First-principles data

diffusion of subsurface N toward the Al/Sc-terminated Al3Sc(111) surface (4.6 nitrogen adatoms per square nanometer (4 per cell), all left on the surface but the most weakly bound, which reaches its best buried site no deeper than 2.15 Å from its best site 2.15 to 4.3 Å down) was studied in r²SCAN+rVV10 on rescaled rev-vdW-DF2 geometries (remark: not checked against measurements), where its overall barrier (without zero-point energy) equals 1.13 eV.
Within rev-vdW-DF2, outward C diffusion at Rh(111) (1.8 C nm⁻², initial state: lowest-energy site 2.15–4.3 Å deep, final state: lowest-energy site ≤ 2.15 Å deep) is found to have an overall barrier (without zero-point energy) of 2.18 eV, a zero-point correction to the barrier of 0 eV and a rate prefactor (300 °C) of 6.9e+12 s⁻¹.
Within HSE06-D3(BJ)//r²SCAN+rVV10, the etch step *Hf + *OH + HF(g) + HF(g) → *Hf-F + HF(g) + H2O(g) (HF turning OH into H2O, with a second HF as the proton's relay) on monoclinic HfO2(-111) hydroxylated with 2.3 terminal OH, 2.3 bridging OH and 2.3 H2O per nm² (A = 1.31 nm² per surface cell) (remark: not checked against measurements; a barrierless path may exist; a better way to the gas may need less; a higher saddle may lie on the way; a lower path may exist; the saddle covers only a later part of the step) is found to have an overall barrier (largest rise from any state to a later one, desorption included) of 2.02 eV.
The etch step *Ir + *Cl → IrCl(g) (the Ir is an adatom, and takes Cl from the terrace) on Cl-covered Ir(111) (1.0 Cl atoms per nm² on the terrace) (A = 1.02 nm² per surface cell) was studied in RPBE//r²SCAN+rVV10 (remark: not checked against measurements; the open-shell product is less sure; the saddle may be that of another motion), where its overall barrier (largest rise from any state to a later one, desorption included) equals 3.96 eV.
Within HSE06-D3(BJ)//r²SCAN+rVV10 with a ωB97M-V cluster correction, the etch step (*O)3SiF + HF(g) + H2O(g) → (*O)2SiF2 + *OH + H2O(g) (HF breaking the Si-O back bond, with H2O as the proton's relay) on F/α-cristobalite SiO2(101) at a coverage of 4.9 nm⁻² (1.63 nm² slab model) (remark: r2SCAN+rVV10 missed its lab check on barriers; a better way to the gas may need less; a lower path may exist) is found to have an overall barrier (largest rise from any state to a later one, desorption included) of 0.99 eV.
Within r²SCAN+rVV10, the etch step *MoO + *F → MoOF(g) (the Mo is an adatom, and takes F from the terrace) on F-covered Mo(110) (0.9 F atoms per nm² on the terrace) (A = 1.12 nm² per surface cell) (remark: not checked against measurements; a higher saddle may lie on the way; the open-shell product is less sure) is found to have an overall barrier (largest rise from any state to a later one, desorption included) of 5.45 eV.
Within RPBE on rescaled rev-vdW-DF2 geometries, B migration toward the interior of CoSi at its Co/Si-terminated (100) facet (boron coverage 1.3 nm⁻², from the most favorable site on the surface to the most favorable one at most 2.15 Å beneath it) (remark: not checked against measurements; run without spin, though it may be magnetic) is found to have an overall barrier (without zero-point energy) of 0.61 eV.
The etch step *PtF5 + *F → PtF6(g) (the Pt is an adatom, and takes F from the terrace) on Pt(111) with 0.9 F per nm² on its terrace (1.07 nm² cell) was studied in rev-vdW-DF2//r²SCAN+rVV10 (remark: not checked against measurements; a higher saddle may lie on the way; a lower path may exist; its electronic state is in doubt; other bonds change too; the open-shell product is less sure), where its overall barrier (largest rise from any state to a later one, desorption included) equals 3.20 eV.